Calculated properties

Within r2SCAN, an In atom (bonded to 5 O; 3.62 Å from the defect) at an O vacancy holding one H (charge +1; as H on metal; the missing O was bonded to 1 In and 3 Zn; nearest metals Zn at 1.9 Å, Zn at 2.0 Å, Zn at 2.2 Å, In at 2.4 Å and Zn at 3.0 Å) in amorphous In-Zn oxide (In:Zn = 1:1) (remark: not checked against measurements; a learned potential made the glass; without the cell's charged background, about 0.2 eV higher per unit of positive charge; with the core hole its sign may differ) is found to have an initial-state In 1s core-level binding energy shift relative to the In average in the defect-free film of -0.06 eV and an initial-state In 1s core-level binding energy shift relative to the same atom in the defect-free structure of 0.28 eV.
the reaction CHC* + O* → C2* + OH* on the Ru(10-11) surface was studied in harmonic transition-state theory on optB88-vdW//rev-vdW-DF2 (remark: the same calculation in rev-vdW-DF2 missed its lab check on barriers), where its log₁₀(k<sub>1</sub>/s⁻¹), forward step, per site with θ = 1 for each adsorbed reactant, T = 200 °C equals -2.4, its log₁₀(k<sub>1</sub>/s⁻¹), forward step, per site with θ = 1 for each adsorbed reactant, T = 300 °C equals 0.3, its log₁₀(k<sub>1</sub>/s⁻¹), forward step, per site with θ = 1 for each adsorbed reactant, T = 400 °C equals 2.2 and its log₁₀(k_−1/s⁻¹), reverse step, per site with θ = 1 for each reacting adsorbate, T = 300 °C equals 8.9.
the reaction Al(N(CH3)2)3* + Ti(N(CH3)2)2Cl2* → Al(N(CH3)2)3Cl* + Ti(N(CH3)2)2Cl* on Al-terminated Al3Ti(110) was studied in RPBE//rev-vdW-DF2 (remark: close to its periodic image, so may depend on the cell's size; a much lower path may exist), where its activation barrier with respect to the separately adsorbed reactants equals 1.51 eV.
Within HSE06, Ir<sub>2</sub>LaGe<sub>2</sub> (P4/nmm, #129) (r2SCAN structure) is found to have a ρ₀λ product along a (constant mean free path approximation) of 12.2 ×10⁻¹⁶ Ω m², a ρ₀λ product along c (constant mean free path approximation) of 55.7 ×10⁻¹⁶ Ω m² and a ρλ (constant λ, from direction-averaged σ) of 16.5 ×10⁻¹⁶ Ω m².
Within r2SCAN+rVV10, a freestanding Hf<sub>0.5</sub>Zr<sub>0.5</sub>O<sub>2</sub> membrane with (101) faces and 8 cation layers, derived from the polar oIII polymorph (Pca2_1) (polar axis c, Hf and Zr in alternate planes, 1×2 cell, with 3 × (F⁻ added on the positive face and O replaced by F on the negative face) per 74 Å² cell) (remark: not checked against measurements) is found to have an average metal–oxygen bond distance for O bonded to 3 cations at the positively poled surface of 2.15 Å and an average Bader charge of O_3c on the P+ surface of -1.32 e.
An O atom (bonded to 2 In and 1 Ga at 1.85 to 2.09 Å) in amorphous In-Ga-Zn oxide (In:Ga:Zn = 2:1:1) (defect-free, quenched sample 6) was studied in HSE06 on r2SCAN geometries (remark: such values missed their lab check; a learned potential made the glass), where its ¹⁷O quadrupolar coupling constant C_Q equals 4.79 MHz.
magnesium-doped InP (F-43m) with a dopant concentration of 3.1×10²⁰ atoms/cm³ (1.56% of the indium replaced) (periodic array of neutral dopants, at the undoped r2SCAN+rVV10 lattice, no spin-orbit coupling) was studied in LAK on r2SCAN geometries (remark: the same calculation in HSE06 missed its lab check), where its absorption-edge blueshift equals 0.219 eV, its hole Drude effective mass equals 0.553 m_0 and its unscreened free-carrier plasma energy equals 0.874 eV.
Within r2SCAN+rVV10, SiH4 adsorbed on bare monoclinic HfO2(-111) (coverage 0.76 per nm², reacted: split into SiH3 (on O) and H (on Hf), 1 Si-H bond opened) (remark: not checked against measurements; other products may be lower) is found to have an energy of reactive adsorption from the gas phase, negative for exothermic adsorption of -0.92 eV.
An O atom (bonded to 1 In and 2 Ga at 1.83 to 2.16 Å) in amorphous mixed oxide of indium, gallium and zinc in the atomic proportions 3:1:1 (defect-free, quenched sample 1) was studied in HSE06 on r2SCAN geometries (remark: such values missed their lab check; a learned potential made the glass), where its ¹⁷O quadrupolar coupling constant C_Q equals 5.46 MHz.
Within binary-encounter-Bethe (BEB) theory on Hartree-Fock orbitals with an ωB97M-V threshold, gaseous CrCl (name: chromium monochloride) (remark: not checked against measurements; Hartree-Fock's electronic state may differ from DFT's) is found to have a total electron ionization cross section at 70 eV of 7.10 Å², a total electron ionization cross section at 100 eV of 6.80 Å², a total electron ionization cross section at 200 eV of 5.39 Å², a total electron ionization cross section at 500 eV of 3.22 Å² and a total electron ionization cross section at 1000 eV of 1.98 Å².
the gas-phase dissociation ZrCl(OEt) → Zr(OEt) + Cl was studied in r2SCAN-D4//ωB97X-D3(BJ) (remark: not checked against measurements; a ground state's spin is unsure), where its BDE at 0 K equals 5.38 eV.
the dissociation of Ir(cyclo[C(CHCH<sub>3</sub>)CHCHCHCH])(COD)* into Ir(COD)* and cyclo[C(CHCH<sub>3</sub>)CHCHCHCH]* on the Ir(111) surface (cod: 1,5-cyclooctadiene) was studied in rev-vdW-DF2, where its d<sub>TS</sub>(Ir-C), breaking bond equals 2.54 Å, its rigid-slab imaginary frequency at the first-order saddle point, given as a positive number equals 203 cm-1, its Bader charge on the adsorbate in the transition state (net) equals 0.06 e and its ZPE difference between transition state and initial state equals -0.06 eV.